DFT results

Q: What does r2SCAN give for Ag<sub>6</sub>Pt (No. 166)?
A: The reflectance at 450 nm is 62 %, the reflectance at 550 nm is 66 %, the reflectance at 633 nm is 72 % and the reflectance at 650 nm is 74 %.

Q: What does r2SCAN give for Ta<sub>2</sub>Ag<sub>2</sub>BaO<sub>7</sub> (No. 139)?
A: The conduction-band effective mass is 0.61 m_e.

Q: What does r2SCAN+rVV10 give for ScCsP<sub>2</sub>Se<sub>4</sub>S<sub>3</sub> (No. 5)?
A: The absolute value of the nuclear quadrupole coupling constant of scandium is 4.97 MHz, the highest NQR transition frequency for Sc is 1.00 MHz, the V<sub>zz</sub> at the P nucleus is 3.34 ×10²¹ V/m² and the (V<sub>xx</sub> − V<sub>yy</sub>)/V<sub>zz</sub> at the P site is 0.15.

Task: estimate the r2SCAN+rVV10 shifted to the HSE06 gap result for SnZrCl<sub>6</sub> (No. 148).
Answer: n<sub>∞</sub> 2.12, high-frequency relative permittivity 4.48, refractive index at 589 nm 2.25, birefringence Δn at long wavelengths 0.021, optical birefringence at 589 nm 0.037 and Abbe's number 9.8

Q: What does r2SCAN+rVV10 give for rhombohedral At2 H1 Pr1 (R3m, no. 160)?
A: The conduction-band effective mass is 0.71 m_e.

Q: What does r2SCAN give for Al<sub>3</sub>AgSr (No. 107)?
A: The compression modulus is 64 GPa.

Task: estimate the r2SCAN result for AuFe<sub>4</sub>Hf (No. 216).
Answer: magnitude of the spin contribution to the hafnium magnetic moment in the presence of SOC 0.50 Bohr magnetons, magnitude of the spin contribution to the iron magnetic moment in the presence of SOC 2.63 Bohr magnetons and total m<sub>s</sub> (with SOC) 9.29 μB per formula unit

Q: What does r2SCAN give for SnSc<sub>6</sub>P<sub>2</sub>Se<sub>3</sub> (No. 12)?
A: The resistivity–mean free path product along the worst axis is 33.5 ×10⁻¹⁶ Ω m².